First-principles data

C46H26Br6N8O12 [P-1], at 3 GPa | vdW-DF2 (remark: doubtful) | harmonic average of the effective mass of holes over crystal directions 3.329 mₑ
Ta3Mn8Mg [P3m1], on the lattice of Ta3Mn8Zn | PBEsol | D(E) averaged from about 0.4 eV below to about 0.4 eV above E_F 1.178 states/eV per atom | spin polarization near the Fermi level 1.39 % | largest atomic spin magnetic moment 0.484 μB
Au2 Cu1 Sn4 [C2/m] | r2SCAN | D(E) averaged from about 0.2 eV below to about 0.2 eV above E_F 0.321 states/eV per atom
Fe4 Re1 V1 [F-43m], (001) plane strained biaxially by +1% | PBEsol | D(E) averaged from about 0.2 eV below to about 0.2 eV above E_F 1.382 states/eV per atom | spin polarization near the Fermi level 19.23 % | largest atomic spin magnetic moment 1.033 μB | MCA energy (positive for easy-axis anisotropy) -0.020 meV/atom | magnetocrystalline anisotropy energy density (positive for an easy axis) -0.284 MJ/m³ | M_orb for the most magnetic atomic species 0.035 μB